Simulation summary

B20 RhGe (P213) | r2SCAN + Boltzmann transport with electron-phonon scattering (remark: this method missed its lab check on Hall coefficients for a constant mean free path) | ordinary low-field Hall coefficient R_H at 295 K (negative for electrons): -9.72 ×10⁻¹⁰ m³/C | Hall mobility limited by electron-phonon scattering at T = 295 K: 17 cm² V⁻¹ s⁻¹
Al3Y5C4 (P4/mbm), after r2SCAN structural relaxation | HSE06 + Boltzmann transport with a constant relaxation time (remark: the same calculation in r2SCAN missed its lab check on Hall coefficients for a constant mean free path) | ordinary R_H (B ∥ a, B → 0, 295 K): -5.63 ×10⁻¹⁰ m³/C | low-field ordinary R_H (295 K, H ∥ c): -19.1 ×10⁻¹⁰ m³/C | orientation-averaged normal Hall coefficient at 295 K (low field, negative for n-type conduction): -10.1 ×10⁻¹⁰ m³/C
LiYCu2P2 (P-3m1), r2SCAN structure | HSE06 + Boltzmann transport with a constant relaxation time (remark: the same calculation in r2SCAN missed its lab check on Hall coefficients for a constant mean free path; its Fermi surface is small, so slight doping could change this greatly) | ordinary R_H (B ∥ a, B → 0, 295 K): -66.7 ×10⁻¹⁰ m³/C | low-field ordinary R_H (295 K, H ∥ c): 71.5 ×10⁻¹⁰ m³/C | orientation-averaged normal Hall coefficient at 295 K (low field, negative for n-type conduction): -20.7 ×10⁻¹⁰ m³/C
AlCuY (P-62m), after r2SCAN structural relaxation | r2SCAN + spin-orbit coupling + Boltzmann transport with a constant mean free path (remark: the same calculation in r2SCAN missed its lab check) | ordinary R_H (B ∥ a, B → 0, 295 K): 1.35 ×10⁻¹⁰ m³/C | low-field ordinary R_H (295 K, H ∥ c): 0.798 ×10⁻¹⁰ m³/C | orientation-averaged normal Hall coefficient at 295 K (low field, negative for n-type conduction): 1.16 ×10⁻¹⁰ m³/C
Sc2Pt (Pnma), r2SCAN structure, axes b < a < c | r2SCAN + spin-orbit coupling + Boltzmann transport with a constant relaxation time (remark: the same calculation in r2SCAN missed its lab check on Hall coefficients for a constant mean free path; so anisotropic that a polycrystal's value can lie far from the mean) | ordinary R_H (B ∥ a, B → 0, 295 K): -3.11 ×10⁻¹⁰ m³/C | weak-field ordinary Hall coefficient at 295 K with the magnetic field along the b axis: -1.52 ×10⁻¹⁰ m³/C | low-field ordinary R_H (295 K, H ∥ c): 5.40 ×10⁻¹⁰ m³/C | orientation-averaged normal Hall coefficient at 295 K (low field, negative for n-type conduction): 0.253 ×10⁻¹⁰ m³/C
Pd5Ba (P6/mmm), after r2SCAN structural relaxation | r2SCAN + spin-orbit coupling + Boltzmann transport with a constant relaxation time (remark: the same calculation in r2SCAN missed its lab check on Hall coefficients for a constant mean free path; a component's sign depends on the scattering that is assumed) | ordinary R_H (B ∥ a, B → 0, 295 K): -1.09 ×10⁻¹⁰ m³/C | low-field ordinary R_H (295 K, H ∥ c): 1.79 ×10⁻¹⁰ m³/C | orientation-averaged normal Hall coefficient at 295 K (low field, negative for n-type conduction): -0.133 ×10⁻¹⁰ m³/C
OsHf (Pm-3m), after r2SCAN structural relaxation | r2SCAN + spin-orbit coupling + Boltzmann transport with a constant mean free path (remark: the same calculation in r2SCAN missed its lab check) | ordinary low-field Hall coefficient R_H at 295 K (negative for electrons): 6.25 ×10⁻¹⁰ m³/C
Hg2Cs (Imma), relaxed using the r2SCAN functional, a the shortest axis and c the longest | PBEsol + Boltzmann transport with a constant mean free path (remark: the same calculation in r2SCAN missed its lab check; a component's sign depends on the scattering that is assumed) | ordinary R_H (B ∥ a, B → 0, 295 K): -4.37 ×10⁻¹⁰ m³/C | weak-field ordinary Hall coefficient at 295 K with the magnetic field along the b axis: -3.41 ×10⁻¹⁰ m³/C | low-field ordinary R_H (295 K, H ∥ c): 2.53 ×10⁻¹⁰ m³/C | orientation-averaged normal Hall coefficient at 295 K (low field, negative for n-type conduction): -1.75 ×10⁻¹⁰ m³/C